| Formula | Space group | Method | Mean distance d<sub>avg</sub> of the 3 nearest atoms from the Si site [Å] |
|---|---|---|---|
| LaYSc<sub>2</sub>Au<sub>4</sub>Si<sub>4</sub> | C2/m | r²SCAN | 2.465 |